Rh(acac)(cod) adsorbed on Rh(111) precovered with 23.5 B per nm² (1.57 nm² cell, acac: acetylacetonate, cod: 1,5-cyclooctadiene) was studied in r2SCAN+rVV10//rev-vdW-DF2 (remark: the same calculation in rev-vdW-DF2 missed its lab check on clean surfaces; the surface itself rearranges; an adsorbed state may be short-lived; the layer has a lower arrangement that the search missed; the search may have missed a lower arrangement of the layer; the slab's lower magnetic state isn't used), where its energy of adsorption (negative = exothermic) equals -2.76 eV.
Within r2SCAN+rVV10//rev-vdW-DF2, Br transfer from adsorbed SiH2Br2 to the Si/Ti-terminated C54-TiSi2(131) surface (unit cell with a < b < c) to give SiH2Br* and Br* (remark: the same calculation in rev-vdW-DF2 missed its lab check; it probably has a faster way to split) is found to have an energy of the activated complex relative to the reactant in the gas phase of -1.90 eV.
Within optB86b-vdW, a bilayer of H-MoSeTe (Te-Mo-Se from the bottom) on H-MoSeTe (Se-Mo-Te from the bottom) in AbA BaB stacking (sites labeled bottom to top, uppercase for anions and lowercase for cations) (remark: not checked against measurements) is found to have an interlayer shear mode frequency in the rigid-layer approximation of 19.6 cm^-1 and a wavenumber of the rigid-layer breathing mode of 27.6 cm^-1.
Within PBEsol on HSE06 geometries, titanium-site cadmium (Cd_Ti) in tetragonal strontium titanium oxide [I4/mcm] (defect charge -1, electron spin 1/2, point symmetry ~C1) (remark: this charge is never the stable one; some of the distortion may be the host's own) is found to have a N↑ − N↓ summed over all Cd atoms of 0.04 electrons, a N↑ − N↓ summed over all O atoms of 0.98 electrons, a N↑ − N↓ summed over all Sr atoms of 0.00 electrons and a N↑ − N↓ summed over all Ti atoms of -0.03 electrons.
The Mn-O pair (Mn on Co's site and interstitial O) in cobalt metal [Fm-3m] (108 sites, d = 3.09 Å, 3 shared host neighbours, O 6-fold coordinated by Co, parallel magnetic moments) was studied in r²SCAN, where its magnetic moment on the Mn atom equals 3.48 μ_B and its magnetic moment on the O atom equals 0.18 μ_B.
Within GGA-PBEsol, (Zn, La) co-substituted perovskite SrHfO3 (1 Zn on Hf sites and 2 La on Sr sites per 8 formula units) (stress-free P1 cell, most stable ordering found, pseudocubic frame with a ≤ b ≤ c, single-domain state at 0 K, strain held fixed) (remark: not checked against measurements) is found to have an a-axis large-signal dielectric constant κ for a ±1 MV/cm field swing of 30.1, a polarization change ΔP along a under 1 MV/cm applied in the dielectrically stiffer sense of 2.57 μC/cm2, an ESD at 1 MV/cm along a (stiffer bias polarity) of 1.28 J/cm³, a dielectric polarisation induced along a by a 1 MV cm⁻¹ field in the higher-permittivity sense of 2.58 μC/cm2 and a capacitive energy density at an a-axis electric field of 1 MV/cm with the softer polarity of 1.30 J/cm³.
a restructured bare (001) surface of monoclinic HfO2 following uptake of 11.4 HBr per nm² (periodic surface cell, 1.05 nm² in area) was studied in RPBE//r2SCAN+rVV10 (remark: a rebuilt layer, which a real surface needn't reach), where its ΔV_vac relative to the unmodified surface, referenced to the bulk-like potential in the slab interior equals 0.43 eV.
substitutional bismuth on an tantalum site in a-Cu50Ta50 (site average) was studied in r²SCAN (remark: a learned potential made the glass), where its electrons lost by Bi according to Bader charge analysis equals -0.47 e, its volume of the Bader basin of Bi equals 22.3 Å3, its magnetic moment on Bi equals 0 μ_B and its distance between Bi and the closest atom equals 2.64 Å.
Within r2SCAN molecular dynamics, the recoil ejection of H from the surface of (100) germanium substrate, originally bare with buckled dimers in a p(2×2) pattern, that has taken up 4.7 × 10¹⁴ HCl/cm² (3.377 eV primary knock-on atom H, 0.50 Å deeper than the outermost atom, 1 H–Ge bond to the slab, directed along the normal toward vacuum, 1.28 nm² cell, 0 K, one simulation) is found to have a surface-normal KE of H (t = 2.26 fs) of 2.22 eV, a surface-normal KE of H (t = 5.41 fs) of 0.89 eV, a surface-normal KE of H (t = 10.36 fs) of 0.37 eV and a surface-normal KE of H (t = 17.68 fs) of 0.18 eV.
Titanium diffusion via vacancies in molybdenum monocarbide [P-6m2] (substitutional on the Mo site, paired with V_Mo) was studied in r²SCAN, where its Bader charge of Ti in the lowest-energy configuration equals 1.68 e, its magnetic moment of Ti in the lowest-energy state equals 0 μ_B, its defect-induced volume change upon relaxation, lowest-energy state equals -1.7 Å3, its shortest Ti-C distance in the lowest-energy state equals 2.18 Å and its shortest Ti-Mo distance in the lowest-energy state equals 2.80 Å.
An oxygen divacancy (V_O–V_O) in low quartz (silicon(IV) oxide) (M_tot = 1 μ_B at q = +1, M_tot = 0 μ_B at q = 0, metastable state at q = 0) was studied in DD-r2SCAN (remark: one charge is never the lowest (negative U); such values missed their lab check), where its vertical photoluminescence energy for electron capture at charge +1 equals 2.07 eV, its vertical electron photoionization energy of the defect in charge state 0 equals 4.79 eV, its Eem^vert (h⁺ capture, initial q = 0) equals 5.79 eV and its vertical excitation energy from the VBM to the defect level, initial charge state +1 equals 8.52 eV.
Within r2SCAN-D4/SMD//B3LYP-D4, the aqueous cleavage of the Si-N bond of Si(NHSiH3)(OH)2-NHSiH3 (a cluster model of silicon nitride) by F⁻ with NH4⁺ (3 further explicit waters, etchant at 1 mol/L, its parts already together, associative path) (remark: this method missed its lab check; ωB97M-V's Si-N barriers are far below those from measured etch rates) is found to have an effective activation Gibbs energy at 25 °C (maximum rise above the lowest preceding minimum, reactants included) of 40.4 kJ mol⁻¹ and a lg(k/s⁻¹) per bond from Eyring theory at 25 °C and c(preassociated etchant) = 1 mol/L of 5.7.
Within rev-vdW-DF2, the reaction SiH2Cl2* → SiHCl2* + H* on Ni-terminated δ-Ni2Si(100) (axes b < a < c) precovered with 2.9 PF3 per nm² (1.05 nm² cell) (remark: the layer rearranges into a higher form than its reference, and a lower one may exist) is found to have a Si-H bond length in the transition state (breaking bond) of 2.10 Å, a rigid-slab imaginary frequency at the first-order saddle point, given as a positive number of 440 cm^-1, a q_Bader(ads) at the TS of -0.05 e and a ZPE difference between transition state and initial state of -0.04 eV.
TS1 (InF2(H2O)-NHIn(OH)2(H2O) + HF, In–N cleavage, InN cluster model, aq.) (3 further explicit waters, etchant at 1 mol/L, a path on which the metal first binds the new group; at this point: In-F forms) was studied in ωB97M-V/SMD//B3LYP-D4, where its In–N(leaving group) Wiberg bond index equals 0.46, its IAO atomic charge at the In centre equals 1.60 e, its leaving N atom charge (IAO) equals -1.00 e and its bond order (Wiberg) of the nascent In–F bond equals 0.16.
Within ωB97M-V/SMD//B3LYP-D4, the breaking of the silicon-silicon bond in SiH2(SiH3)-SiH3 (a molecular model of silicon) by HF under aqueous conditions (with 4 extra water molecules treated explicitly, 1 mol L⁻¹ etchant, direct pathway involving no adduct) (remark: this method missed its lab check) is found to have an effective activation Gibbs energy at 25 °C (maximum rise above the lowest preceding minimum, reactants included) of 107.2 kJ mol⁻¹, a log10 of the Eyring rate constant per bond (s⁻¹) at 25 °C and 1 M etchant of -6.0 and a log_10 of the per-bond second-order Eyring rate constant (M⁻¹ s⁻¹) at 25 °C in the dilute limit of -6.0.
A Ga atom (bonded to 5 O; 3.68 Å from the defect) at interstitial H (charge -1; as H on metal; nearest metals Ga at 1.5 Å, Ga at 2.6 Å, Ga at 2.6 Å, Ga at 2.7 Å and Ga at 3.4 Å) in amorphous Ga2O3 was studied in r²SCAN (remark: not checked against measurements; a learned potential made the glass; usually not the lowest form at this charge; without the cell's charged background, about 0.2 eV higher per unit of positive charge; with the core hole its sign may differ), where its initial-state gallium 1s core-electron binding energy minus its mean value in the film without defects equals -0.36 eV and its initial-state contribution to the Ga 1s binding energy shift, referenced to the same atom with no defect present equals 0.03 eV.
The band of the antisymmetric C-H stretch of CH3 bonded to C (4 modes per cell) at the reacting site before the step O-SiH2(NEt2)* + H2O → O-SiH2(OH)* + HNEt2 (earlier: SiH2(NEt2)2 binds at O-H and loses NEt2 as HNEt2) on amorphous InGaZnO4 with 6.9 OH per nm² (1.2 nm² cell) was studied in rev-vdW-DF2 (remark: one small patch, and a learned potential made the glass), where its d_avg of the bonds involved in the stretching mode equals 1.102 Å.
c-CH2CH2CH2CH2CH2 on CoSi2(110) with mixed Co/Si termination was studied in detailed balance with unit sticking on r2SCAN+rVV10//rev-vdW-DF2 (remark: the same calculation in rev-vdW-DF2 missed its lab check on binding energies), where its log10 k_des(200 °C) in s⁻¹ equals 9.8, its log10 k_des(300 °C) in s⁻¹ equals 10.8 and its log10 k_des(400 °C) in s⁻¹ equals 11.5.
Within HISS, an N vacancy with added O near the interface of Si3N4 on the polar faces of GaN (1.5 Å into the amorphous Si3N4 from interface 1, the Ga face, (0001), of GaN against Si3N4) (remark: one site in one model; shallow levels aren't counted; the defect moves or rebonds away from this site) is found to have a stable defect charge at EF − EV = 0, with EV that of GaN of 1 e and a stable charge q at the GaN conduction-band edge Fermi level position of -1 e.
sphalerite-type GaN with Be and Sn occupying 4.17% and 4.17% of the cation sublattice, respectively (zero stress, one Ga44Be2Sn2N48 special quasirandom structure (SQS)) was studied in r2SCAN+rVV10, where its mean atomic charge of Ga from Bader analysis equals 1.65 e, its mean atomic charge of Sn from Bader analysis equals 2.02 e, its mean atomic charge of Be from Bader analysis equals 1.73 e and its mean atomic charge of N from Bader analysis equals -1.67 e.
Interstitial Ti in cubic Sc2O3 [Ia-3] was studied in r2SCAN with HSE06 band edges (remark: a lower state may be missing), where its highest stable charge state equals 4 e.
Within LAK on r2SCAN+rVV10 geometries, 2H-phase WS2 (P63/mmc) with 4.17% Tc-for-W substitution (dopant concentration 7.7×10²⁰ cm⁻³) (bulk van der Waals crystal, ordered neutral dopants, lattice fixed at undoped-host r2SCAN+rVV10 values, mm2 (C2v) site, without spin-orbit coupling) (remark: not checked against measurements; another form is close in energy, and other methods may prefer it) is found to have a theoretical average energy of the spin-majority Tc d gap state, referenced to the valence-band maximum of 0.62 eV, a theoretical lower edge of the majority-spin in-gap Tc d band relative to the VBM of 0.46 eV, a theoretical E_top(Tc d, majority spin, in gap) − E_VBM of 0.69 eV, a filling of the majority-spin Tc d level in the gap of 100 % and a Tc contribution to the Tc d level within the band gap, majority-spin channel of 33 %.
The recoil ejection of O from the surface of unpassivated a-Al2O3 (oxygen at the very top of the slab, attached through 2 O–Al bonds, recoiling perpendicularly outward, 0 K, 1.11 nm² cell) was studied in r²SCAN (remark: a learned potential made the glass), where its mean length of its O-Al bonds to the surface before the kick equals 1.73 Å, its QTAIM charge of the kicked O atom prior to the kick equals -1.60 e and its pre-recoil average Bader net charge of the aluminum atoms bonded to it equals 2.46 e.
Within HSE06 on r2SCAN geometries, an extra Ni atom in amorphous ZrO2 (charge +1, Fermi level at mid-gap, mean over cells' lowest sites) (remark: not checked against measurements; a learned potential made the glass) is found to have an insertion energy relative to an isolated Ni atom of -3.75 eV.